First-principles data

formula & symmetry & case & method & remark & result & lab value \\
\hline
orthorhombic CaO$_{3}$ & Aea2, No. 41 & - & DFT (LDA) & - & volume 12 Å³/atom & - \\
W8Al3C & P422 & - & DFT-PBEsol & doubtful: the cell and its end members may not have kept one structure & energy of mixing from W2Al and W2C in the I4/mcm structure 65.29 meV/atom & - \\
Hg3SeTe2 & P-4m2 & - & r²SCANh & - & calculated band gap 0.0 eV & - \\
Ga4B2As3Sb3 & P3m1 & - & DFT-r2SCAN & - & lowest optical phonon at the zone centre (negative if imaginary) 35.37 cm⁻¹ & - \\
SrSeO4 & I41/a & - & DFT-r2SCAN & - & static dielectric constant 9 & - \\
orthorhombic Ta$_{3}$Ir$_{4}$Cu & Pmmm, No. 47 & - & DFT-HSE06 & - & lowest optical phonon at the zone centre (negative if imaginary) 71.71 cm⁻¹ & - \\
KRb2Nb3O9 & P3m1 & - & DFT-r2SCAN & - & mean lattice thermal conductivity at 300 K 6.680 W/(m K); lattice thermal conductivity across the c axis at 300 K 7.015 W/(m K); lattice thermal conductivity along the c axis at 300 K 6.008 W/(m K); mean lattice thermal conductivity at 300 K with a single isotope of each element 6.709 W/(m K) & - \\
orthorhombic Ba$_{4}$BiAsO$_{8}$ & Cmmm, No. 65 & -1.5% uniaxial strain along [100] & DFT-HSE06 & - & calculated smallest direct gap 3.287 eV; energy relative to the unstrained cell 1.549 meV/atom; uniaxial stress, positive in tension -2.014 GPa & - \\
D022 WNi$_{3}$ & - & - & MACE-MPA-0 (machine-learned potential) & - & bulk modulus 254 GPa & - \\
NbS2 & R-3m & - & r²SCAN+rVV10 & - & lattice constant a 3.375 Å; lattice constant c 18.21 Å; density 4.353 g/cm³; mean distance to the nearest neighbour 2.476 Å & NbS2 (phase not stated): density = 4.4 g/cm³ \\
AsCu$_3$K$_2$PRb & R3m, #160 & - & DFT-PBEsol & doubtful & static dielectric constant 12 & - \\
double perovskite MgLa$_{2}$GeO$_{6}$ & - & +3% uniaxial strain along [11-20] & DFT-r2SCAN & without LO-TO splitting & highest zone-center phonon frequency 707 cm-1 & - \\
tetragonal NbTiN & P4/nmm, No. 129 & - & HSE12+SOC & - & calculated band gap 0.0 eV & - \\
orthorhombic KCuTe & Cmcm, No. 63 & - & DFT-PBEsol & - & static dielectric constant 6 & - \\
MgSnCu3Ag & R3m & - & DFT-PBEsol & - & formation energy -0.1 eV/atom & - \\
monoclinic Cu$_{2}$HgSiSe$_{2}$Te$_{2}$ & C2, No. 5 & - & PET-MAD-S 1.6 (machine-learned potential) & - & volume 25 Å³/atom & - \\
Cd2SnSe3S & Cm & - & PET-OMat-S (machine-learned potential) & - & transverse speed of sound in a polycrystal 1.567 km/s; elastic Debye temperature 166.7 K & - \\
hexagonal Ta$_{4}$Mo$_{3}$ & P6/mmm, No. 191 & - & SevenNet-l3i5 (machine-learned potential) & - & volume 18 Å³/atom & - \\
Au3TaSe2Te2 & Cmm2 & - & PET-MAD-S 1.6 (machine-learned potential) & - & formation energy -0.3 eV/atom & - \\
orthorhombic CBrN & Pmmn, No. 59 & at 8 GPa & HSE06+D3 & - & calculated smallest direct gap 6.085 eV & - \\
B8 barium oxide & - & - & DFT-PBEsol & - & lowest optical phonon at the zone centre (negative if imaginary) 82.58 cm⁻¹ & - \\
HfPd & P21/m & - & optB86b-vdW & - & density of states within about 0.2 eV of the Fermi level 0.656 states/eV per atom; mean Fermi velocity 3.003 10⁵ m/s & - \\
Ga2Al2PBi3 & P3m1 & - & LAK & doubtful: it includes the strain energy of another functional's geometry & formation energy 0.0 eV/atom & - \\
trigonal TaMoS$_{3}$Te & P3m1, No. 156 & -1% biaxial strain in the (0001) plane & r²SCAN+D3(BJ) & doubtful: two programs disagree under rVV10 & density of states within about 0.2 eV of the Fermi level 0.303 states/eV per atom & - \\